Simulation summary

Compound  Functional  Near-Fermi-level density of states (DOS, window half-width ≈ 0.2 eV) [states/eV per atom]  avg. Fermi velocity vF [10⁵ m/s]
Cu  WC  0.300  10.84